Computed values

Formula & Space group & Theory & Mass density [g cm⁻³] & Mean NN distance [angstrom] & Length of lattice vector a [angstrom] & c [angstrom] & Mean bond length between the Ge site and its 10 nearest neighbours [angstrom] \\
\hline
hexagonal CrGe$_{2}$ & P6$_{2}$22 & r2SCAN & 8.041 & 2.563 & 4.635 & 6.567 & 2.633 \\